| Compound | System | Method | Remark | E(TS) − E(adsorbed reactants) [eV] | E(TS) − E(separated reactants) [eV] | Maximum rise in energy from any state to a later one on the full reaction and desorption profile [eV] |
|---|---|---|---|---|---|---|
| α-cristobalite SiO$_{2}$(101) slab with 4.9 single Si–OH groups per square nanometer of surface | reaction O-Si(SiCl3)Cl2* + N2H4 → O-Si(SiCl3)Cl(NHNH2)* + HCl (co-reactant's ligand exchange; following O-H* + Si2Cl6 → O-Si(SiCl3)Cl2* + HCl; the grafted Si is bonded to one O of the surface; SiCl3 = trichlorosilyl), simulation cell of area 1.63 nm² | HSE06-D3(BJ)//r²SCAN+rVV10 with a CCSD(T) cluster correction | r2SCAN+rVV10 missed its lab check on barriers; the saddle covers only part of the step | 0.72 | -0.25 | 0.98 |